Computed values

Li3BrICl (Cc)
functional: DFT (PBEsol)
volume: 25.1 Å³ per atom

CaZn4 (I4/mmm, tetragonal), lattice fixed to that of CaAl4
functional: r2SCAN meta-GGA
resistivity from phonons at 300 K (in the basal plane): 19.00 μΩ cm
resistivity from phonons at 300 K (along c): 24.31 μΩ cm
electron-phonon coupling constant λ: 0.831
electrons' mean free path at 300 K: 4.973 nm